TiZr2C2 (C2/m, no. 12), (010)-oriented surface, 4.7 Å thin film; LDA; workfunction: 3.29 eV
CaAg2SnS4 (I-42m), (100) surface, 9.2 Å film; HSE06; computed minimum vertical band gap: 2.513 eV
LaHCl2 (R3m, no. 160), atomically thin sheet, 3 layers thick; r²SCAN+D3(BJ)-ATM+SOC (remark: doubtful); VBM depth below vacuum: 7.90 eV
IrSc2O6 (P4_2/mnm, no. 136), strontium substitutional on scandium (Sr_{Sc}), 1 out of 8; optB86b-vdW (remark: doubtful: it includes the strain energy of another functional's geometry); substitution energy: 4.07 eV
Bi2S3 (R-3c), (0001) surface, 6.2 Å film; PBEsol; VBM depth below vacuum: 4.92 eV
Ni2Mn (I4_1/amd, no. 141), (101)-oriented surface, 10.4 Å thin film; PET-OMat-S (machine-learned potential); surface energy per unit area: 2.30 J/m^2
GaPt12Y3 (P4/mmm, no. 123), neutral hydrogen in an interstitial position (H_{i}), 32-atom supercell, elemental reference states; r2SCAN; formation enthalpy: -0.03 eV
PuBr3 (Cmcm, no. 63), atomically thin sheet, 1-layer-thick film; optPBE-vdW; energy of cleavage: 0.28 J/m^2
Mo3NbTi2 (Amm2, no. 38), (010)-oriented surface, 6.5 Å thin film; r2SCAN; average DOS within approximately ±0.2 eV of the Fermi level: 1.262 states/eV per atom
V2Ti2ZrN5 (R-3m, no. 166), sulfur substitutional on nitrogen (S_{N}) (next to 6 V), 1 out of 20; r2SCAN; spin polarization near the Fermi level: -13.93 %; total magnetic moment per cell: 1.47 μB; highest spin moment of any atom: 1.557 μB
In3SbS6 (P2_1/m, no. 11), silicon substitutional on antimony (Si_{Sb}), 1 out of 4; r2SCAN; computed largest gap near E_F: 1.016 eV; computed HOMO-LUMO gap: 1.016 eV
RhCu2 (P-3m1), Co substituting for Rh, 1 in 9; r2SCAN; substitution energy: -0.01 eV